When atomic I adsorbed on Si-terminated C54-TiSi2(111) precovered with 8.8 Si per nm² (1.36 nm² cell) is calculated with rev-vdW-DF2, the d(I_ads–Si_surf), shortest is 2.49 Å.
When I2* on Si-terminated NbSi₂(101̄2) is calculated with rev-vdW-DF2 (remark: some starts fell apart, so it may be short-lived), the d(I_ads–Si_surf), shortest is 2.87 Å and the d(I–I) in the adsorbate is 2.91 Å.